PBE gives Dy<sub>2</sub>GeTe (R-3m, no. 166) an E<sub>form</sub> of -1.19 eV atom⁻¹.
r2SCAN+U gives Bi2CoFeO6 (Cm) an E<sub>form</sub> of -1.39 eV atom⁻¹.
r2SCAN+D4 predicts that C<sub>6</sub>H<sub>4</sub>NBr<sub>2</sub>Cl (Pnma, no. 62) has a calculated bandgap of 3.78 eV.
r2SCAN gives Na<sub>2</sub>ThN<sub>2</sub> (P-3m1, no. 164) an energy relative to competing phases of 15 meV/atom.
r2SCAN predicts that Sc4Hf4Ni2Al9 (P-6m2) has a max. atomic moment of 0.31 μB, a μ_0M_s of 0.00 T, an unsigned degree of spin polarisation at E<sub>F</sub> of 0.0 % and a magnetic energy difference ΔE = E<sub>other</sub> − E<sub>FM</sub> (lowest-energy other order) of -15 meV per magnetic atom.
r2SCAN gives Ca<sub>5</sub>Pt<sub>3</sub> (I4/mcm, no. 140) (without spin polarization) a volume of 24.2 A^3/atom.
PBEsol predicts that NaNbO<sub>2</sub> (P6<sub>3</sub>/mmc, no. 194) has an E<sub>form</sub> of -2.32 eV atom⁻¹.
r2SCAN predicts that LuCrSe3 (Cmcm) has a volumetric mass density of 7.36 g/cm3, an energy relative to competing phases of 64 meV/atom and a cohesive energy per atom of 4.48 eV atom⁻¹.
r2SCAN+U predicts that Li<sub>3</sub>CoCr<sub>3</sub>O<sub>8</sub> (R-3m, no. 166) (remark: the magnetic order is undecided) has a max. atomic moment of 2.40 μB and a μ_0M_s of 0.00 T.
Experimentally, CuFe2O4 (phase not stated) has a formation enthalpy of -230.69 kcal/mol (single crystal, 298 K). r2SCAN predicts that CuFe<sub>2</sub>O<sub>4</sub> (I-4, no. 82) has an E<sub>form</sub> of -1.27 eV atom⁻¹.
HSE06 gives WSe3Br6 (R-3) a calculated minimum direct band gap of 0.98 eV.
HSEsol gives RbBeAuS<sub>2</sub> (Cmme, no. 67) a net magnetization of 0.00 μB per atom.
r2SCANh gives Pb<sub>2</sub>TiTeO<sub>6</sub> (P4mm, no. 99) a calculated bandgap of 3.55 eV.
r2SCAN predicts that MgGe(BO3)2 (P312) has a volumetric mass density of 4.04 g/cm3 and a cohesive energy per atom of 5.88 eV atom⁻¹.
r2SCAN gives Ba3Ho4O9 (R3) a volumetric mass density of 7.52 g/cm3 and an energy relative to competing phases of 4 meV/atom.
r2SCAN+U+rVV10 gives CsMnCl<sub>3</sub> (P6<sub>3</sub>/mmc, no. 194) a net magnetization of 0.00 μB per atom.